Task: estimate the r2SCAN on r2SCAN+rVV10 geometries result for a surface Ru atom (bonded to 3 H and 9 Ru, and to S of the adsorbate; 0.1 Å above the adsorbate-free surface's top heavy atom; one of 3 alike) beside adsorbed atomic S on Ru(0001) with 1 ML of H in fcc sites (at a coverage of 0.99/nm²).
Answer: Bader effective charge of ruthenium in the ground state 0.23 e and Bader atomic charge q(Ru) in the core-hole final state, hole charge counted -0.09 e